First-principles data

Crystal	Space group	Theory	Result
triclinic Ba2LaGaS5	P-1, #2	r2SCAN + SOC	spin splitting of the valence band 0.00 meV; coefficient α of the SOC-induced valence-band spin splitting 0.00 eV Å; conduction-electron spin splitting 0.00 meV; spin-splitting coefficient αCB 0.00 eV Å
orthorhombic Sr3Pd2Al2	Pbcm, #57	DFT-r2SCAN	Sr 4d contribution to N(EF) in states per eV per Sr atom 0.45; Pd 4d contribution to N(EF) in states per eV per Pd atom 0.15; Al 3p contribution to N(EF) in states per eV per Al atom 1.04
tetragonal Sc2Pd9Zn	P4/mmm, #123	DFT-r2SCAN	modulus of rigidity (G) 53.0 GPa; Young's modulus E 143 GPa; transverse contraction ratio 0.35; theoretical density 10.1 g/cm^3; bulk modulus 162 GPa; Ranganathan–Ostoja-Starzewski anisotropy index 1.5
monoclinic Ga4Sn	C2/m, #12	DFT-r2SCAN	intensity reflection coefficient at 450 nm 75 %; intensity reflection coefficient at 550 nm 77 %; intensity reflection coefficient at 633 nm 80 %; intensity reflection coefficient at 650 nm 80 %
NbNiB	C2/m	DFT-r2SCAN	E_form -0.60 eV per atom
orthorhombic Al5O3N3	Pmm2, #25	DFT-HSE06	computed minimum vertical gap between the valence and conduction bands 5.18 eV; computed energy gap including spin-orbit interaction 5.04 eV
SrAuGa3	I4mm	DFT-r2SCAN	DOS(EF) 0.33 per eV per atom
rhombohedral Au6Zn8Ga	R-3, #148	DFT-r2SCAN	electron occupation of the 5d subshell per gold atom 9.7; Au 5d-band center vs. EF (occupied states) -5.20 eV; electron occupation of the 3d subshell per zinc atom 10; Zn 3d-band center vs. EF (occupied states) -7.47 eV; electron occupation of the 4s subshell per gallium atom 1.5; Ga 4s-band center vs. EF (occupied states) -6.63 eV
orthorhombic SrLaAgS3	Pnma, #62	r2SCAN+rVV10	elastic stiffness C11 95.3 GPa; elastic stiffness C12 28.9 GPa; elastic stiffness C13 39.0 GPa; elastic stiffness C22 115 GPa; elastic stiffness C23 35.2 GPa; elastic stiffness C33 61.9 GPa
tetragonal La2Ni3CuGe4	P-4m2, #115	DFT-r2SCAN	unscreened plasma energy of the conduction electrons 4.59 eV; minimum unscreened plasma energy over polarizations 3.68 eV; lowest plasmon energy 15.19 eV; total solar absorptance of an opaque surface 44 %; visible light transmittance of a 10 nm film 36 %; width of the hyperbolic region 0.00 eV
orthorhombic Sc6RuPt5	Cmmm, #65	DFT-r2SCAN	elastic stiffness C11 224 GPa; elastic stiffness C12 98.8 GPa; elastic stiffness C13 138 GPa; elastic stiffness C22 214 GPa; elastic stiffness C23 140 GPa; elastic stiffness C33 176 GPa
C12H28O4P2PtS4	P-1	r2SCAN+rVV10	electron effective mass 7.40 m_0